DFT results

[PBEsol] YAgIn5 in P4/mmm: formation energy = -0.3 eV per atom
[MS0] BiAt in C2/m, Pb dopant on a Bi site (PbBi) (5-fold site), 1 out of 12 (remark: doubtful): net spin moment of the cell = 0.472 μB, largest spin moment on one atom = 0.086 μB
[HSE06] CoCu2Al(010) surface in C2/m, d_slab = 5.4 Å (remark: doubtful): spin polarisation near the Fermi level = -3.80 %
[MACE-MPA-0+D3(BJ) (machine-learned potential)] In3Al3PAs5 in Pm, S dopant on an As site (SAs) (site 3 of 5), 1 out of 10: substitution energy = -0.8 eV
[GAM] La2Ni3GaGe4 in P-4m2, neutral Ge-on-Ni antisite defect (GeNi) (4-fold site), 30-atom supercell: density of states within about 0.4 eV of the Fermi level = 0.389 states/eV per atom
[r2SCAN] Ti4AuSbN2 in P-6m2, Sn dopant on a Sb site (SnSb), 1 out of 4: lattice constant a = 3.114 Å, lattice constant c = 13.24 Å, mean distance from the doped site to its 12 nearest neighbours = 3.000 Å, change in volume per atom = -0.151 %
[r2SCAN] ScHfNi, (001) film, about 8 Å thick (on the ordered crystal's own axes), with Lu for the outermost Sc: work function = 3.0 eV
[MS0] Ga8Te3Se5 in P3m1: theoretical widest gap near the Fermi level = 0.649 eV, theoretical gap between filled and empty levels = 0.649 eV